First-principles data

Within HSE06+BSE, B1 AlN (-1% isotropic strain within the (111) plane) is found to have a refractive index at λ = 589 nm from the Bethe–Salpeter equation of 2.362. Experimentally, unstrained AlN (P63mc) has a refractive index of 2.2.